RuNi in P3m1 by rSCAN => density of states within about 0.2 eV of the Fermi energy 1.265 states/eV per atom
CoAu2In3 in P3m1 by DFT-PBEsol (remark: doubtful) => density of states within about 0.2 eV of the Fermi energy 0.692 states/eV per atom